Simulation summary

| formula | space group | theory | ⟨V_Bader⟩(Pb) [Å3] | ⟨V_Bader⟩(Er) [Å3] | ⟨V_Bader⟩(In) [Å3] | ⟨V_Bader⟩(Cl) [Å3] |
|---|---|---|---|---|---|---|
| PbErInCl6 | P-31c | r2SCAN+rVV10 | 24.6 | 14.3 | 31.6 | 34.7 |